DFT results

HISS gives N on Si's site with added H near the interface of nitrided SiO2 on 4H-SiC(11-20) (4H-SiC side, 2.3 Å from interface no. 1) (remark: one site in one model; a metastable level in HSE06; the same calculation in HSE06 missed its lab check) a Fermi level above the 4H-SiC VBM at which charge states -1 and -2 have equal formation energy of 3.23 eV.